Simulation summary

RPBE//r²SCAN+rVV10 gives the reaction O-H* + O-Si(SiCl3)Cl2* → (O)2Si(SiCl3)Cl* + HCl (later ligand exchange; following O-H* + Si2Cl6 → O-Si(SiCl3)Cl2* + HCl; the grafted Si is bonded to two O and one OH of the surface; SiCl3 = trichlorosilyl) on monoclinic HfO2(001) bearing 7.6 bridging OH per nm² (hydroxylated) (periodic cell with a 1.06 nm² cross section) (remark: r2SCAN+rVV10 missed its lab check on barriers; the path ends above the lowest product, and the step's own rise may be far lower; the saddle covers only part of the step; the saddle may be that of another motion) an overall barrier (largest rise from any state to a later one, desorption included) of 1.37 eV.